Calculated properties

Calculations on half-Heusler AuGdPb with r2SCAN yield a states at the Fermi level of 0.022 per eV per atom.
Calculations on the 121Sb Mössbauer spectrum of cubic tripotassium antimonide (#225) with r2SCAN+rVV10 yield an isomer shift against InSb (Sb) of 1.08 mm/s and a quadrupole coupling (Sb) of 0.00 mm/s.
Calculations on O16V9Zn3 (#5) with r2SCAN+U yield an energy above hull of 6 meV/atom and a density of 5.06 g/cm³.
Calculations on In7Sr2 (#164) with r2SCAN yield a resistivity times mean free path along worst axis of 30.6 ×10⁻¹⁶ Ω m².